Calculated properties

| Crystal | Symmetry | Case | Theory | Remark | Result |
|---|---|---|---|---|---|
| Pr2Tb3Si4 | P21/c | - | r2SCAN | 4f moments left out; the magnetic order is undecided | magnetic moment per atom 0.12 Bohr magnetons per atom |
| NaBi5Nb4O18 | Cm | - | HSE06 | - | heat of formation -2.04 eV per atom |
| Rh3Si7 | Im-3m | - | r2SCAN | - | heat of formation -0.40 eV per atom |
| CuTaS3 | Pnma | - | r2SCAN+rVV10 | - | density ρ 5.82 g/cc; decomposition energy (negative if stable) -46 meV/atom; cohesive energy (E_coh) 5.26 eV per atom |
| LiBa7W8O32 | I-4 | - | r2SCAN | - | heat of formation -2.73 eV per atom |
| Ti2Si(101) | I4/mcm | - | LDA | - | workfunction 3.88 eV |
| GeSiO4 | P3121 | interstitial Zn | r2SCAN, against HSE06's band edges | - | E_C − E_D 2.44 eV; ionization energy of the deepest defect level, measured from the nearer band edge 2.44 eV |
| lithium gallium diselenide | I-42d | - | DD-RSH-CAM with spin-orbit coupling | - | calculated smallest vertical gap relative to the band gap E_g, both from DD-RSH-CAM 0.00 eV |
| ZrRhCu | Pnma | (210) surface | r2SCAN | - | workfunction 4.26 eV |
| 1T-HfS2 | P-3m1 | - | the study of doping limits (r2SCAN+rVV10, against HSE06's band edges) | - | n-type Fermi-level limit below E_C -0.91 eV |
| chalcopyrite CuInS2 | I-42d | - | r2SCAN | - | rigidity modulus 27 GPa; Young's modulus E 73 GPa |
| Tl2Hg5Te8(111) | I-4m2 | - | r2SCAN+rVV10 | - | surface energy σ 0.34 J/m^2 |
| beta-Pd2As(11-21) | - | - | r2SCAN | - | surface energy σ 0.73 J/m^2 |
| Bi4Te3Se3 | R3m | Ga at an interstitial site (Ga(i)) | the study of a defect (r2SCAN+rVV10, against HSE06's band edges) | - | defect formation energy (DFE) with E_F at the center of the band gap, under defect-favoring growth conditions 0.38 eV; energy to form the interstitial from its elemental reservoir at a mid-gap Fermi level -0.36 eV |
| KTl2CuO2 | Pnnm | - | optB88-vdW | - | density ρ 6.56 g/cc; decomposition energy (negative if stable) 37 meV/atom |
| LaBiO2I2 | Pmma | - | DD-r2SCANH with spin-orbit coupling | - | calculated VBM–CBM gap 3.47 eV |
| Mg3RuO6 | R-3 | - | r2SCAN | - | calculated VBM–CBM gap 0.00 eV |
| B4PF9 | Pnma | - | r2SCAN | - | magnetic moment per atom 0.00 Bohr magnetons per atom |
| beta-tantalum hemihydride | - | - | r2SCAN | - | density ρ 15.58 g/cc; decomposition energy (negative if stable) -17 meV/atom; cohesive energy (E_coh) 6.27 eV per atom; DOS at the Fermi level 0.48 per eV per atom |
| Mg3Al2Ge3(203) | Pnma | - | r2SCAN | - | workfunction 3.74 eV |
| GaAlSb2(100) | P-4m2 | - | r2SCAN+rVV10 | - | electron affinity E_ea calculated with a semilocal XC functional 4.12 eV; depth of the valence band maximum below the vacuum level in semilocal DFT 4.86 eV |
| KGe3As3 | Pnma | - | HSEsol | - | heat of formation -0.23 eV per atom |
| Ta3Mo2(01-15) | R-3m | - | r2SCAN | - | workfunction 4.73 eV |
| PuPb3 | Pm-3m | - | r2SCAN | - | magnetic moment per atom 0.00 Bohr magnetons per atom |